Calculated properties

r2SCAN on HSE06 geometries run on low quartz (SiO2), Ga_Si-H_i pair, charge +1, spin 1/2, about C1 symmetry, nucleus: O with 1 Si at 1.70 Å and 1 Ga at 1.91 Å, with the most spin (remark: HSE06, which gave the structure, may spread the hole too far; in a test radical the isotropic part was over 25% off the all-electron value) finished: ¹⁷O hyperfine coupling (Axx + Ayy + Azz)/3 = -71.8 MHz, ¹⁷O dipolar hyperfine coupling T (A∥ = a_iso + 2T) = -92.4 MHz
r2SCAN on HSE06 geometries run on beta-Ga2O3, Cr_Ga defect, charge +2, spin 1/2, on the Ga site with 4 O at a mean 1.84 Å, about Cs symmetry, nucleus: O with 1 Cr at 1.67 Å and 2 Ga at 2.14 to 2.15 Å, 1.67 Å from the atom with the most spin (remark: in a test radical the isotropic part was over 25% off the all-electron value) finished: ¹⁷O hyperfine coupling (Axx + Ayy + Azz)/3 = -3.46 MHz, ¹⁷O dipolar hyperfine coupling T (A∥ = a_iso + 2T) = -10.3 MHz
PBEsol on HSE06 geometries run on rutile TiO2 (P42/mnm), vacancy of O, charge 0, spin 1, about C1 symmetry, nucleus: O with 3 Ti at 1.88 to 1.98 Å, 5.8 Å from the atom with the most spin finished: ¹⁷O hyperfine coupling (Axx + Ayy + Azz)/3 = 2.28 MHz, ¹⁷O dipolar hyperfine coupling T (A∥ = a_iso + 2T) = -1.15 MHz, atomic spin population (Voronoi partitioning) = 0.015 electrons
DD-PBE0 on HSE06 geometries run on β-Si3N4, O_N defect, charge -2, spin 1/2, on the N site with 3 Si at a mean 1.74 Å, about C1 symmetry, nucleus: O with 2 Si at 1.65 to 1.68 Å, part of the defect, 1.65 Å from the atom with the most spin (remark: this charge is never the stable one) finished: ¹⁷O hyperfine coupling (Axx + Ayy + Azz)/3 = -6.43 MHz, ¹⁷O dipolar hyperfine coupling T (A∥ = a_iso + 2T) = -7.96 MHz, ¹⁷O quadrupole coupling constant = -2.83 MHz, atomic spin population (Voronoi partitioning) = 0.051 electrons
PBEsol on HSE06 geometries run on alpha-Al2O3 (R-3c), Zn on Al's site, charge 0, spin 1/2, about C1 symmetry, nucleus: O with 3 Al at 1.83 to 1.94 Å and 1 Zn at 2.12 Å, 2.6 Å from the atom with the most spin (remark: not a gapped ground state in this method) finished: ¹⁷O hyperfine coupling (Axx + Ayy + Azz)/3 = -2.87 MHz, ¹⁷O dipolar hyperfine coupling T (A∥ = a_iso + 2T) = -9.44 MHz, ¹⁷O quadrupole coupling constant = 1.54 MHz, atomic spin population (Voronoi partitioning) = 0.061 electrons
r2SCAN on HSE06 geometries run on MgO, V_Mg-V_O pair, charge -1, spin 1/2, about C4v symmetry, nucleus: O with 6 Mg at 2.09 to 2.11 Å, 4.67 Å from the atom with the most spin, mean of 4 alike (remark: in a test radical the isotropic part was over 25% off the all-electron value) finished: ¹⁷O hyperfine coupling (Axx + Ayy + Azz)/3 = -1.68 MHz, ¹⁷O dipolar hyperfine coupling T (A∥ = a_iso + 2T) = -0.18 MHz
DD-PBE0 on HSE06 geometries run on HfSiO4 (I41/amd), Si on Hf's site, charge +2, spin 1, about C1 symmetry, nucleus: O with 1 Si at 1.57 Å and 1 Hf at 2.06 Å, 2.85 Å from the atom with the most spin (remark: a lower, rearranged state exists) finished: ¹⁷O hyperfine coupling (Axx + Ayy + Azz)/3 = -7.00 MHz, ¹⁷O dipolar hyperfine coupling T (A∥ = a_iso + 2T) = -6.54 MHz, ¹⁷O quadrupole coupling constant = -3.19 MHz, atomic spin population (Voronoi partitioning) = 0.084 electrons
PBEsol on HSE06 geometries run on monoclinic HfO2, Mn_Hf defect, charge -1, spin 2, about C1 symmetry, nucleus: O with 3 Hf at 2.06 to 2.11 Å, 2.72 Å from the atom with the most spin finished: ¹⁷O hyperfine coupling (Axx + Ayy + Azz)/3 = -2.44 MHz, ¹⁷O dipolar hyperfine coupling T (A∥ = a_iso + 2T) = -1.15 MHz, ¹⁷O quadrupole coupling constant = 1.75 MHz, atomic spin population (Voronoi partitioning) = 0.022 electrons